Simulation summary

* HfZr2SiO8 in Cm: SevenNet-0 (machine-learned potential) formation energy -3.13 eV/atom
* BaSrRu2O6 in Amm2: PW91 (remark: doubtful: it includes the strain energy of another functional's geometry) formation energy -1.79 eV/atom
* Zr3CoNi4Si4 in Pm: r2SCAN meta-GGA formation energy -0.73 eV/atom
* In2Al2P3Bi in Pm: MACE-MPA-0 (machine-learned potential) formation energy -0.17 eV/atom
* Hg2CrO4 in I4/mmm: TPSS (remark: doubtful: it includes the strain energy of another functional's geometry) formation energy -0.76 eV/atom
* Na6MnTe4 in P63mc, spins ferromagnetic: RPBE (remark: doubtful: it includes the strain energy of another functional's geometry) formation energy -0.86 eV/atom
* ZrTiNb4Si12 in P2: r2SCAN meta-GGA formation energy -0.53 eV/atom
* TaNb3S7Te in Cm: DFT (PBEsol) (remark: doubtful: it includes the strain energy of another functional's geometry) formation energy -1.05 eV/atom
* GaAlO3 in Pnma: DFT (PBEsol) formation energy -2.47 eV/atom
* Pd3Bi2AlBr2 in I-4m2: DFT-LDA formation energy -0.53 eV/atom
* skutterudite CoAs3 in Im-3: DFT (PBE) formation energy -0.30 eV/atom
* InBSb2 in P3m1: DFT (PBEsol) formation energy 0.44 eV/atom
* RbCu2FeO3 in Pnma: PBE+U formation energy -1.08 eV/atom
* La2MnAlO6 in P4/mmm: DFT (PBEsol) formation energy -3.06 eV/atom
* rock-salt ScN in Fm-3m: PW91 formation energy -2.00 eV/atom; vs observed: formation enthalpy = -68 kcal/mol (298 K)
* GeS in Cmcm: SevenNet-0 (machine-learned potential) (remark: doubtful: it includes the strain energy of another functional's geometry) formation energy -0.23 eV/atom; vs observed: GeS (Pnma): formation enthalpy = -69 kJ/mol (298 K)
* HfZrN2 in Cm: SevenNet-l3i5 (machine-learned potential) formation energy -1.76 eV/atom
* Ba3ZrHf2O9 in P-3m1: DFT (PBE) (remark: doubtful: it includes the strain energy of another functional's geometry) formation energy -3.38 eV/atom
* Ti3W3Al2C4 in P-3m1: optB88-vdW (remark: doubtful: it includes the strain energy of another functional's geometry) formation energy -0.58 eV/atom
* WMoS4, sheet: MACE-MPA-0+D3(BJ) (machine-learned potential) formation energy -0.88 eV/atom
* HfMoSi4 in Cmme: DFT (PBEsol) formation energy -0.49 eV/atom
* LiLaNb2O7 in I-4m2: MACE-MPA-0 (machine-learned potential) formation energy -2.91 eV/atom
* MoAs in P63/mmc: DFT (PBEsol) formation energy -0.23 eV/atom
* GdMn4B4 in P42/nmc: PBE+U formation energy -0.34 eV/atom